Computed values

InGaZnO4 in the amorphous phase, O atom (bonded to 3 In and 1 Ga at 2.01 to 2.44 Å), quenched sample no. 5, free of defects; HSE06 on r²SCAN geometries (remark: such values missed their lab check; a learned potential made the glass); nuclear quadrupole coupling constant C_Q of ¹⁷O 1.96 MHz